Q: What does ωB97X-D3(BJ) give for the product complex of the gas-phase protolysis RuCp2 + CH3OH → Ru(CH3O)Cp + CpH (singlet)?
A: The H–C separation for the bond created by the reaction is 1.10 Å and the MBO of the H–C bond that forms in the reaction is 0.93.